Computed values

anatase TiO₂, scandium incorporated on the titanium sublattice, most favourable atomic arrangement for each defect charge; HSE06 (remark: an unsure charge correction; not checked against measurements); change in defect formation energy at +1.5% volumetric strain under hydrostatic deformation, charge state -1, Fermi level at the VBM -124 meV; formation energy at +2% (001) biaxial strain relative to the unstrained crystal, charge state -1, Fermi level at the valence band maximum -211 meV; formation energy change ΔE_form at the VBM for defect charge -1 (uniaxial stress ∥ [100], +1% strain) -41 meV
diamond cubic Si (space group Fd-3m), vacancy of Si next to interstitial O, in its lowest form at each charge; HSE06; change in defect formation energy at +1.5% volumetric strain under hydrostatic deformation, charge state +1, Fermi level at the VBM 36 meV; strain-induced shift in formation energy for the lowest-energy defect orientation, uniaxial stress along [110], +1% strain, q = +1, EF = E_VBM 19 meV
low quartz (SiO₂), pair made of magnesium incorporated on the silicon sublattice and an oxygen vacancy defect, most favourable atomic arrangement for each defect charge; HSE06 (remark: it may have changed its form; not checked against measurements); change in defect formation energy at +1.5% volumetric strain under hydrostatic deformation, charge state 0 -63 meV; ΔE_form (+1% strain, uniaxial stress ∥ [100], q = 0, most stable orientation) -65 meV
CuAu-I ordered In₀.₅Ga₀.₅As, ruthenium incorporated on the gallium sublattice, ordered alloy, lowest-energy configuration for each charge state; HSE06 (remark: a charge isn't stable at this strain; not checked against measurements); change in defect formation energy at +1.5% volumetric strain under hydrostatic deformation, charge state 0 29 meV; strain-induced shift in formation energy under +2% in-plane biaxial strain on (001), charge state q = 0 -20 meV
Rh (space group Fm-3m), Cr on Rh's site; PBEsol (remark: this method missed its lab check); ΔE^f (hydrostatic, ΔV/V0 = +1.5%) 53 meV; change in defect formation energy at -1% strain under uniaxial stress along [100] -16 meV; change in defect formation energy at +1% strain under uniaxial stress along [100] 13 meV
θ-Al2O3 (space group C2/m), F on O's site next to interstitial H, in its lowest form at each charge; HSE06 (remark: a charge isn't stable at this strain; not checked against measurements); change in defect formation energy at +1.5% volumetric strain under hydrostatic deformation, charge state -2, Fermi level at the VBM -206 meV
zinc-blende GaAs (space group F-43m), As on Ga's site next to a vacancy of Ga, in its lowest form at each charge; HSE06 (remark: a charge isn't stable at this strain); change in defect formation energy at +1.5% volumetric strain under hydrostatic deformation, charge state -2, Fermi level at the VBM 60 meV; strain-induced change in formation energy of the defect in charge state -2 with the Fermi level at the valence band maximum, most favourable orientation, (001) biaxial strain of +2% -231 meV
monoclinic HfO2 (space group P21/c), Hg on Hf's site, in its lowest form at each charge; HSE06 (remark: the supercell may bias an open shell's anisotropy; a charge isn't stable at this strain; not checked against measurements); change in defect formation energy at +1.5% volumetric strain under hydrostatic deformation, charge state -1, Fermi level at the VBM -161 meV; formation energy at +2% (001) biaxial strain relative to the unstrained crystal, charge state -1, Fermi level at the valence band maximum -383 meV